Simulation summary

(2×1) Si(100) with one hydrogen atom chemisorbed on each atom of the surface dimers, etch step H2O2(g) → H2O (near the surface, with no covalent bond to it) + O (on the site's neighbour Si and a further Si), with the surface's Si-Si parted (the first reaction of H2O2 near the Si-Si back bond of (*Si)2(*SiH)SiH; biaxially strained by +2%), 1.23 nm² surface cell | rev-vdW-DF2//r2SCAN+rVV10 (remark: r2SCAN+rVV10 missed its lab check on barriers; another bond may react more easily) | activation barrier (from the adsorbed state): 0.51 eV | transition-state energy (relative to the separated reactants): 0.22 eV | reverse barrier: 5.03 eV | overall barrier (largest rise from any state to a later one): 0.51 eV
2×1-reconstructed clean Ge(001), reaction SbH3(g) → SbH2* + H* (dissociative adsorption) at the two atoms of one dimer (bare Ge and bare Ge), 2.56 nm² surface cell | RPBE//r2SCAN+rVV10 (remark: r2SCAN+rVV10 missed its lab check on barriers; a barrierless path may exist) | activation barrier (from the adsorbed state): 0.61 eV | transition-state energy (relative to the separated reactants): 0.42 eV | reverse barrier: 1.58 eV